Calculated properties

When a Ga atom (bonded to 4 O; 3.32 Å from the defect) at an O vacancy (charge 0; the missing O was bonded to 1 In and 2 Zn; nearest metals In at 2.0 Å, Zn at 2.2 Å, Zn at 2.6 Å, Ga at 3.1 Å and Ga at 3.3 Å) in low-density a-InGaZnO4 (ρ = 4.75 g/cm³) is calculated with r2SCAN (remark: not checked against measurements; a learned potential made the glass; includes a lasting rearrangement of the glass; with the core hole its sign may differ), the initial-state contribution to the Ga 1s binding energy shift from the average over Ga atoms in the defect-free film is -0.33 eV and the Ga 1s binding energy shift in the initial-state approximation, relative to the same atom without the defect is -0.10 eV.